Computed values

At the DD-PBE0 on HSE06 geometries level, the complex formed by a copper-on-zinc substitution and a vacancy on the zinc sublattice (Cu(Zn)–V(Zn)) in wurtzite zinc(II) oxide (charge 0, spin 3/2, about C1 symmetry, nucleus: Cu with 4 O at 1.82 to 1.94 Å, part of the defect and with the most spin) (remark: sensitive to the k-mesh) shows a Voronoi atomic spin population ρ of 0.971 electrons.
At the r2SCAN+rVV10 on rescaled rev-vdW-DF2 geometries level, B in place of one Ti atom 1.8 Å below the Si-terminated C54-TiSi2(111) surface (axes a < b < c, B relaxes off the site) (remark: the same calculation in rev-vdW-DF2 missed its lab check on pure metals; the clean surface is partly reconstructed; a host atom moved far off its site; metastable, as the impurity lies lower away from the site) shows an energy change on replacing one titanium atom with boron drawn from gaseous BH3 less 3/2 H2, the removed atom going to solid titanium of 3.32 eV.
At the DFT-r2SCAN level, wurtzite-type ZnO with sodium substituted on 25% and gallium on 25% of the cation sites (zero external stress, random alloy modelled by one Zn24Na12Ga12O48 SQS) (remark: the same calculation in r2SCAN+rVV10 missed its lab check; the gap is narrow, which makes responses unsure) shows a basal-plane high-frequency permittivity ε∞,11, 3 ∥ c of 3.84 and a high-frequency dielectric constant parallel to the c axis of 3.91.
At the DFT-HSE06 level, Ga on Al's site next to a vacancy of N in wurtzite AlN in P63mc (in its lowest form at each charge) (remark: not checked against measurements) shows a V_rel (q = 0) of 1.0 Å^3, a biaxial strain coefficient of the formation energy, (001) plane, tensile strain positive, charge state q = 0 of -5 meV/%, a rate of change of the formation energy with uniaxial-stress tensile strain along [100], q = 0, lowest value over orientations of -35 meV/% and a highest slope of formation energy vs. tensile strain among defect orientations, uniaxial stress along [100], charge 0 of 25 meV/%.
According to DFT-PBEsol, Hf0.5Zr0.5O2 in the polar orthorhombic Pca2_1 structure with Al replacing 6.25% and Sc replacing 6.25% of the cations, charge-balanced by vacancies on 3.12% of the O sites (unstressed, one Hf14Zr14Al2Sc2O62 special quasi-random structure, single-domain, long axis labelled 1, positive 3 along the polarization relative to the fluorite parent phase) (remark: not checked against measurements; a more distorted form of the stress-free polar phase is lower) has a piezoelectric tensor component e33 of -1.95 C/m², a piezoelectric tensor component e31 of -1.69 C/m², a piezoelectric tensor component e32 of -2.09 C/m², a piezoelectric tensor component e15 of -0.35 C/m² and a piezoelectric tensor component e24 of 0.91 C/m².
At the LC-ωPBE-D3(BJ)/SMD//B3LYP-D4 with no outer waters level, the aqueous conversion of [NbOF3(OH)2]²⁻ (octahedral, singlet) to [NbO2F3]²⁻ (trigonal bipyramidal, singlet) (balanced by liquid water) (remark: not checked against measurements) shows a ΔG°(25 °C) of 8.4 kJ mol⁻¹.
At the r2SCAN on r2SCAN+rVV10 geometries level, the reaction Zr-O + NH3 → Zr-NH2 + H-O of one molecule with one Zr-O bond in amorphous ZrO2 (at one 2.02 Å bond picked for a low transition state, with the attacked Zr bonded to 6 O, and the leaving O to 3 Zr at angles of 130° and 132° to the bond) (remark: barely checked against measurements; a learned potential made the glass; other bonds change too; probably about 0.2 eV too low, to judge by coupled cluster on molecules; the search is unsure in glasses with a metal; includes the molecule's move from another atom, where it may react more easily; the attacked bond doesn't fully break) shows an E_act with respect to the molecule's most favorable state next to the bond of 0.77 eV.
At the r2SCAN+rVV10 level, w-AlN:Sc with Sc at 33.3% of cation sites (zero external stress, random alloy modelled by one Al32Sc16N48 SQS) (remark: this method missed its lab check) shows a thickness coupling coefficient kt² of 21.0 %.